{"compound": "free-standing (100) slab of polar orthorhombic (Pca21) ZrO₂ with 6 cation layers", "system": "polar axis c, 1×2 cell, bare, doped with 2 Nd for Zr and 1 O vacancy per 51 Å² cell, dopants in the outermost cation layer", "method": "r²SCAN+rVV10", "remark": "this method missed its lab check; the doped film is only metastable; the doped film is only metastable with the dopants in the middle", "E_seg (vs. film center, < 0 favorable) [eV per Nd]": -0.845}
{"compound": "amorphous In₂O₃ (a-In₂O₃)", "system": "metal atom (of those within 4 Å) whose 1s level changes most at an O vacancy (charge +2)", "method": "HSE06 on r²SCAN geometries", "remark": "such values missed their lab check, which had only other elements; a learned potential made the glass; some sites aren't minima in HSE06; some sites include a lasting rearrangement of the glass", "site-averaged magnitude of C_Q for ¹¹⁵In (29 sites with In in that position) [MHz]": 273, "minimum magnitude of the ¹¹⁵In quadrupolar coupling constant C_Q over 29 In sites [MHz]": 113, "¹¹⁵In nuclear quadrupole coupling constant C_Q (absolute value, maximum over 29 indium sites) [MHz]": 405, "SD (1σ) of abs(C_Q) for ¹¹⁵In over 29 In sites [MHz]": 78, "mean magnitude of the ¹¹⁵In quadrupolar coupling constant C_Q over the 6 sites coordinated by 4 O [MHz]": 290, "mean magnitude of the ¹¹⁵In quadrupolar coupling constant C_Q over the 21 sites coordinated by 5 O [MHz]": 280}
{"compound": "non-crystalline In-Zn oxide of metal composition In:Zn = 1:2", "system": "O atom (bonded to 1 In and 3 Zn; 3.76 Å from the defect) (the lower in coupling of 2 such) at an O vacancy (charge 0; the missing O was bonded to 1 In and 3 Zn; nearest metals Zn at 1.7 Å, In at 2.4 Å, Zn at 2.4 Å, Zn at 2.7 Å and Zn at 3.0 Å)", "method": "HSE06 on r²SCAN geometries", "remark": "such values missed their lab check; a learned potential made the glass", "nuclear quadrupole coupling constant C_Q of ¹⁷O [MHz]": 2.74}
{"compound": "prereaction complex for gas-phase formation of RuH(CH₂CHCH₂)₂I from Ru(CH₂CHCH₂)₂ and HI by oxidative addition (OA)", "system": "singlet", "method": "ωB97X-D3(BJ)", "distance between the I and H atoms whose bond is broken in the reaction [Å]": 1.62, "Mayer bond order for the iodine–hydrogen bond that undergoes cleavage in the reaction": 0.93, "distance between the Ru and I atoms that become bonded in the reaction [Å]": 2.62, "Mayer bond order (MBO) of the Ru–I bond created during the reaction": 0.53, "distance between the Ru and H atoms that become bonded in the reaction [Å]": 3.50, "Mayer bond order (MBO) of the Ru–H bond created during the reaction": 0.03}
{"compound": "TiSi₂ (titanium disilicide)", "space_group": "Fddd", "system": "unsupported (111) film with a thickness of 1.24 nm, made, with a the shortest axis and c the longest, 20 atomic layers, both faces Si-terminated and cut 0.28 Å above the next Si layer, with 4.4 N atoms/nm² adsorbed in an ordered layer on the top face", "method": "PBEsol on rescaled r²SCAN geometries", "remark": "this method missed its lab check on elements' work functions", "(Φ_top + Φ_bottom)/2 [eV]": 4.85}
{"compound": "interstitial H in amorphous Sn-Zn oxide (Sn:Zn = 2:1)", "system": "charge -1, as a hydroxyl whose O is bonded to Zn at 2.10 Å, Sn at 2.14 Å, Zn at 2.32 Å, with the next O 2.55 Å from H", "method": "r²SCAN", "remark": "a learned potential made the glass; this method's wavenumbers just missed their lab check", "harmonic wavenumber of the O–H stretching mode [cm⁻¹]": 3698, "length of the O–H bond [Å]": 0.969, "QB(H) [e]": 0.56}
{"compound": "4H-silicon carbide", "system": "Sc substituting for Si next to vanadium substituting for Si, 4H polytype, charge -1, spin 1/2, on the quasi-cubic site of Si and the quasi-cubic site of Si, about C1 symmetry", "method": "DD-PBE0 on HSE06 geometries", "integrated spin density summed over all C sites [electrons]": -0.05, "integrated spin density summed over all Sc sites [electrons]": -0.01, "integrated spin density summed over all Si sites [electrons]": 0.07, "integrated spin density summed over all V sites [electrons]": 0.98}
{"compound": "splitting of surface-bound H₂O into surface-bound OH and H on the molybdenum (110) surface already carrying 2.3 ethylcyclopentadienyl ligands per square nanometer", "system": "1.75 nm² cell", "method": "r²SCAN+rVV10//rev-vdW-DF2", "remark": "the same calculation in rev-vdW-DF2 missed its lab check on clean surfaces' barriers", "forward barrier Ea,fwd, referenced to the adsorbed reactant [eV]": 0.21, "Ea of the reverse step, with the products adsorbed apart as the reference [eV]": 1.94}
{"compound": "boundary diffusion of Y in fcc Ir along the Σ11 (113)[11̄0] symmetric tilt boundary", "method": "r²SCAN", "remark": "this method missed its lab check", "energy difference between substitutional Y and the most stable state of Y there [eV]": 0.56, "energy of the Y–vacancy complex on Ir sites above the most stable Y configuration there [eV]": 0.00}
{"compound": "polar orthorhombic (Pca21) ZrO2 with Ca on 6.25% of the cation sites and W on 6.25% of the cation sites", "system": "stress-free, one quasi-random Zr28Ca2W2O64 cell, uniform polarization reversal with oxygen crossing the cation planes, through Pbcm", "method": "r²SCAN+rVV10", "cell volume per cation at the saddle point [Å3]": 33.22, "calculated E_gap (at the transition state) [eV]": 2.92}
{"compound": "gas-phase abstraction from Ga(C₂H₅)₃ by atomic bromine to form Ga(C₂H₄)(C₂H₅)₂ and HBr", "method": "r²SCAN-D4//ωB97X-D3(BJ)", "enthalpy change from reactants to products at 298 K [kJ mol⁻¹]": -11.0}
{"compound": "ZrSiO4", "space_group": "I41/amd", "system": "La on Zr's site next to a vacancy of O, charge -2, spin 1/2, about Cs symmetry, nucleus: Zr with 7 O at 2.13 to 2.32 Å, with the most spin", "method": "PBEsol on HSE06 geometries", "remark": "hardly checked against measurements for such a metal; the orbital term is left out, and may be large; the isotropic part lacks core polarization", "⁹¹Zr anisotropic hyperfine coupling constant b (A∥ = a + 2b) [MHz]": -17.0}
{"compound": "the gas-phase ligand exchange Cu(acac)2 + SiH(CH3)3 → CuH(acac) + Si(CH3)3(OC(CH3)(CHC(CH3)(O)))", "system": "acac: acetylacetonate", "method": "ωB97X-D3(BJ)", "ΔS of reaction at 1 bar and 298 K [J/(mol K)]": 39.0, "ZPE correction to ΔH_rxn [kJ mol⁻¹]": -4.0}
{"compound": "hexagonal wurtzite GaN with 4.17% anion-site As doping", "system": "stress-free, Ga48N46As2 cell, uniform polarization reversal through the layered hexagonal structure", "method": "HSE06 on r²SCAN+rVV10 geometries", "calculated E_gap (at the transition state) [eV]": 2.24}
{"compound": "SnO₂(110) (rutile), hydroxylated, with 4.7 terminal OH/nm² and 4.7 bridging OH/nm²", "system": "C atom (in C2H6Al; bonded to 3 H and Al; one of 2 alike) of the adsorbed product of the step O-H* + AlMe3 → O-AlMe2* + CH4, coverage 0.78 per nm²", "method": "PBEsol ΔSCF on r²SCAN+rVV10 geometries", "remark": "not checked against measurements; the product may have lower forms", "C 1s XPS chemical shift vs. gas-phase Al(CH3)3 (its C bonded to 3 H and Al) [eV]": -1.45}
{"compound": "tetragonal (P42/nmc) HfO2 with Y on 6.25% of the cation sites and compensating vacancies on 1.56% of the O sites", "system": "clamped to the polar phase's (001) plane at +2% biaxial strain, in its own lowest orientation, one quasi-random Hf30Y2O63 cell", "method": "HSE06 on r²SCAN+rVV10 geometries", "remark": "not checked against measurements; the tetragonal cell is distorted, and is tetragonal only on average", "calculated E_gap (counting any defect levels) [eV]": 6.02}
{"compound": "reaction Rh(EtCp)(cod)* → Rh(cyclo[C(CHCH3)CHCHCHCH])(cod)* + H* on Rh(211)", "system": "cod: 1,5-cyclooctadiene", "method": "rev-vdW-DF2", "remark": "this method puts whole depositions too far uphill; an adsorbate's ring lies on the surface, and has nearly left its metal; a bond is so stretched that an adsorbate may be little more than its pieces", "energy change of the surface reaction, each species adsorbed on its own [eV]": -1.14}
{"compound": "Mg+Ge co-substituted rocksalt AlN (cation-site fractions: 25% Mg, 25% Ge)", "system": "stress-free, one quasi-random Al24Mg12Ge12N48 cell", "method": "r²SCAN", "remark": "the same calculation in r2SCAN+rVV10 missed its lab check", "energy difference from the wurtzite phase, E − E_wurtzite [meV per formula unit]": 380.0}
{"compound": "a-Al₂O₃/a-SiO₂ interface with a nearby oxygen vacancy", "system": "3.2 Å into the amorphous Al2O3 from interface 2, at a site bonded to 3 Al", "method": "HSE", "remark": "one site in one model; a metastable level; not converged with the cell's size; an unsure charge correction; a lower structure may be missing; this method missed its lab check", "+2/+1 trap level above the valence band edge of amorphous Al₂O₃ [eV]": 4.16, "(+2/+1) charge transition level below the CBM of amorphous Al₂O₃ [eV]": 1.28, "+2/+1 trap level above the valence band edge of amorphous SiO₂ [eV]": 4.64, "(+2/+1) charge transition level below the CBM of amorphous SiO₂ [eV]": 2.83}
{"compound": "gaseous PtO2", "system": "name: platinum dioxide", "method": "G0W0@ωB97X-D3(BJ)//ωB97X-D3(BJ)", "remark": "not checked against measurements", "EB of occupied level 1 (numbered from the HOMO, degenerate levels grouped) [eV]": 11.3, "EB of occupied level 2 (numbered from the HOMO, degenerate levels grouped) [eV]": 13.3, "EB of occupied level 3 (numbered from the HOMO, degenerate levels grouped) [eV]": 13.3, "EB of occupied level 4 (numbered from the HOMO, degenerate levels grouped) [eV]": 13.5, "EB of occupied level 5 (numbered from the HOMO, degenerate levels grouped) [eV]": 16.6, "EB of occupied level 6 (numbered from the HOMO, degenerate levels grouped) [eV]": 17.6}
{"compound": "near-interfacial V_O (H added) in SiO₂/Si(001)", "system": "1.1 Å into the amorphous SiO2 from interface 1", "method": "HSE", "remark": "one site in one model; not checked against measurements", "passivation energy E_pass vs. molecular H₂ (EF = Ev + Eg/2 of Si, exothermic if negative) [eV]": 0.58}
{"compound": "Ni (nickel)", "space_group": "Fm3̄m", "system": "(1 3 2) surface plane, unreconstructed, vicinal to (111)", "observed": "Ni (fcc, Fm-3m): work function 5.15 eV", "method": "GGA-PBEsol", "remark": "not checked against measurements", "vacuum work function [eV]": 4.72}
{"compound": "calcium-doped HfO₂ in the polar Pca2_1 phase, Ca on 6.25% of cation sites with compensating V_O on 3.12% of O sites", "system": "(001) film at -2% biaxial strain, one quasi-random Hf30Ca2O62 cell, uniform polarization reversal with oxygen crossing the cation planes, through Pbcm", "method": "HSE06 on r²SCAN+rVV10 geometries", "remark": "not checked against measurements", "ferroelectric switching barrier [meV per formula unit]": 151.1}
{"compound": "Si(100)-(2×1), with one H on each dimer atom", "system": "reaction Si-H* + AlH3(NMe3) → Si-AlH2(NMe3)* + H2 (ligand exchange on a hydrogen-ended surface), 1.18 nm² cell", "method": "r²SCAN+rVV10", "H···H distance at the TS (bond formation) [Å]": 0.95, "TS bond length of the new Al-Si bond [Å]": 2.71, "TS bond length of the scissile Si-H bond [Å]": 2.05, "TS bond length of the scissile Al-H bond [Å]": 1.80, "lower bound on the magnitude of the unstable-mode frequency at the transition state [cm⁻¹]": 660}
{"compound": "bulk GaP (F-43m) in which Sn substitutes for 6.25% of the Ga (N_Sn = 1.5×10²¹ cm⁻³)", "system": "periodic array of neutral dopants, at the undoped r2SCAN lattice, no spin-orbit coupling", "method": "HSE06 on r²SCAN geometries", "remark": "this method missed its lab check", "calculated Δ(EC − EV) on doping for the host-like band edges [eV]": -0.109}
{"compound": "non-crystalline In-Ga oxide of metal composition In:Ga = 2:1", "system": "In atom (bonded to 5 O at 2.10 to 2.28 Å), defect-free, quenched sample 8", "method": "r²SCAN", "remark": "such values missed their lab check, which had only other elements; a learned potential made the glass; the sign means little, as η is near 1", "C_Q (e²qQ/h) of ¹¹⁵In [MHz]": 151, "EFG asymmetry parameter η": 0.99}
{"compound": "ordered In₀.₅Al₀.₅P", "space_group": "P4̄m2", "system": "Er substituting for Al (Er_{Al})", "method": "r²SCAN", "Bader charge on Er for defect charge state q = 0 [e]": 1.77}
{"compound": "amorphous phase of In-Ga-Zn-O with 5:1:6 cation stoichiometry", "system": "In atom (with a share of the trapped electrons; neighbours O at 2.10, 2.14 and 2.22 Å; nearest metal In at 2.98 Å; 3.08 Å from the defect) at interstitial H (charge -1; as a hydroxyl; nearest metals In at 2.6 Å, In at 2.6 Å, In at 2.6 Å, Ga at 2.7 Å and Zn at 2.9 Å)", "method": "LAK ΔSCF on r²SCAN geometries", "remark": "not checked against measurements; a learned potential made the glass; it may ionize in a larger cell; metals trap two of the electrons, and in HSE06 such forms are almost never as stable as charge +1; includes a lasting rearrangement of the glass; without the cell's charged background, about 0.2 eV higher per unit of positive charge", "In 3d core-level binding energy shift relative to the In average in the defect-free film [eV]": -0.68}
{"compound": "bulk crystalline Al₂O₃", "space_group": "R-3c", "system": "etch reaction 1/2 Al2O3(s) + 3 HCl(g) + N2H4(g) → AlCl3(N2H4)(g) + 1.5 H2O(g)", "method": "ωB97M-V//r²SCAN+rVV10", "remark": "only r2SCAN+rVV10 has a lab check's verdict", "energy of the overall reaction per atom removed [eV]": -0.14}
{"compound": "antimonselite (antimony(III) selenide)", "system": "Bi substituting for Sb (Bi_{Sb}), on the 4c site with 6 Se neighbours at a mean 2.95 Å, in the growth that favours it most, with chemical potentials relative to the elements of -0.37 eV for Bi and 0 eV for Sb", "method": "r²SCAN+rVV10 with HSE06 band edges", "remark": "not checked against measurements", "E_f(q = +2, EF = E_VBM) [eV]": -0.20, "E_f(q = 0, EF = E_VBM) [eV]": 0.03, "formation energy for EF in the middle of the band gap [eV]": 0.03}
{"compound": "Cu₂Al₃", "space_group": "P3̄m1", "system": "unsupported (112̄0) film with a thickness of 1.23 nm, made, 6 atomic layers, 300 K, current along [0001]", "method": "RPBE on rescaled r²SCAN geometries", "remark": "not checked against measurements", "ballistic conductance per unit width [G₀/nm]": 8.47, "G_ballistic/A [×10¹⁵ S/m²]": 0.524, "bulk-normalized ballistic conductance per area": 0.854, "σ/σ_bulk (same constant τ)": 0.714}
{"compound": "the aqueous cleavage of the Si-N bond of Si(NHSiH3)F2-NHSiH3 (a cluster model of silicon nitride) by HO2⁻ (keeping its O-O bond)", "system": "3 further explicit waters, etchant at 1 mol/L, associative path", "method": "ωB97M-V/SMD//B3LYP-D4", "remark": "this method missed its lab check", "electronic energy of the post-reaction complex with respect to the separated reactants [kJ mol⁻¹]": -129.3}